rhombohedral Ca₂EuIrO₆ [R-3]; HSE06; computed band gap: 0.9 eV
rhombohedral Cs₄Dy₃HoSe₈ [R-3m]; r²SCAN+rVV10; electron density of states mass: 1.1 m_e; effective density of conduction states at 300 K: 3e+19 per cm³; distance to the next conduction band: 0.00 eV; hole mass: 0.72 m_e; hole density of states mass: 1.5 m_e; effective density of valence states at 300 K: 4.6e+19 per cm³
triclinic C₉H₉Cl₂N₃O₃S [P-1]; r²SCAN+rVV10; mean Bader charge (C): 0.25 e; mean Bader charge (H): 0.22 e; mean Bader charge (O): -1.41 e; mean Bader charge (N): -0.99 e; mean Bader charge (S): 3.39 e; mean Bader charge (Cl): -0.23 e
monoclinic Ca₃Ga₂Si₂ [C2/m]; r²SCAN; states at the Fermi level per eV per atom of its element (Ca 3d): 0.30; states at the Fermi level per eV per atom of its element (Ga 4s): 0.019; states at the Fermi level per eV per atom of its element (Ga 4p): 0.36; states at the Fermi level per eV per atom of its element (Si 3p): 0.25